Calculated properties

Task: estimate the GFN1-xTB (tight binding) result for Al₃Ga₂NP₄ [No. 1].
Answer: bulk modulus 73 GPa

Q: What does r2SCAN meta-GGA give for Al6P5As [C2]?
A: The bulk modulus is 88 GPa.